Computed values

gas-phase dissociative electron attachment e⁻ + (SiMeCl2)2 → CH3SiCl2SiCl2CH2⁻ + H, parent molecule: 1,1,2,2-tetrachloro-1,2-dimethyldisilane by B2GP-PLYP-D3(BJ)//ωB97X-D3(BJ) (remark: not checked against measurements) -> thermochemical threshold energy at 0 K 2.03 eV
Sr-site co-substituted SrTiO$_3$ perovskite (1 Bi + 1 Li, 4-f.u. cell), lowest-energy ordering sampled, stress-free Pm structure, pseudocubic axes labeled so that a ≤ b ≤ c by GGA-PBEsol (remark: not checked against measurements; omits the quantum motion that keeps real SrTiO3 non-polar; includes local shifts around the defects) -> mean polar displacement of Ti along a 0.073 Å, mean polar displacement of Ti along b 0.000 Å, mean polar displacement of Ti along c 0.214 Å